DFT results

LDA run on tetragonal Ta8Si3Ge (P422) finished: enthalpy of formation = -0.52 eV per atom
HSE06 run on TiNbGaAl (Pmmm), -1% biaxial strain in the (100) plane finished: average Fermi velocity = 6.609 10⁵ m/s, E_strained − E_unstrained = 1.874 meV atom⁻¹, average in-plane normal stress (+ tensile, − compressive) = -1.809 GPa
GLLB-SC run on cubic Ba2ZrPbO6 (Fm-3m), uniaxial strain ∥ [111]: +1%, transverse dimensions constant finished: calculated min. direct gap = 4.257 eV
PET-OMat-S (machine-learned potential) run on NiRhAl2 (Fm-3m) finished: enthalpy of formation = -0.82 eV per atom
DSH run on Sc4InYN6 (C2/m) finished: calculated min. direct gap = 2.852 eV
r2SCAN run on hexagonal MoRu3Co2 (P-6m2) finished: lattice constant a = 2.689 Å, c-axis lattice parameter = 12.54 Å, density = 10.93 g cm⁻³, mean nearest-neighbor separation = 2.579 Å
B1WC run on hexagonal magnesium oxide (MgO) (P6_3/m) finished: calculated band gap = 4.71 eV; vs measured: MgO (Fm-3m): band gap = 7.8 eV (direct)
PBEsol run on tetragonal ZrVSn (I4/mmm) finished: average DOS within approximately ±0.2 eV of the Fermi level = 0.638 states/eV per atom, G_Hill = 49.80 GPa, VRH Young's modulus = 132.9 GPa, c11 = 152.1 GPa, c12 = 128.0 GPa, c13 = 109.5 GPa
SevenNet-l3i5+D3(BJ) (machine-learned potential) run on LaScIn2O6 (R-3), +0.8% uniaxial strain along [11-20] finished: E_strained − E_unstrained = 0.483 meV atom⁻¹, stress along the uniaxial loading direction (positive for tension) = 1.271 GPa
r2SCAN run on tetragonal AgCuAsO4 (I-4) finished: lattice constant a = 5.667 Å, c-axis lattice parameter = 5.892 Å, density = 5.446 g cm⁻³, mean nearest-neighbor separation = 1.832 Å, d_min(O–first shell) = 1.700 Å, longest O bond length in the first coordination shell = 1.700 Å
r2SCAN run on rhombohedral LiAgPb2Br6 (R3) finished: lowest zone-center optical phonon frequency (negative if imaginary) = 37.04 cm^-1, mean high-frequency relative permittivity = 4.413, zero-frequency electronic refractive index (directional average) = 2.101, optical anisotropy Δn (n_e − n_o) = -0.027
PBEsol run on hexagonal lanthanum scandate (LaScO3) (P-6m2) finished: hole conductivity effective mass (directional harmonic mean) = 1.490 mₑ, G_Hill = 37.38 GPa, VRH Young's modulus = 101.3 GPa, c11 = 157.1 GPa, c12 = 103.9 GPa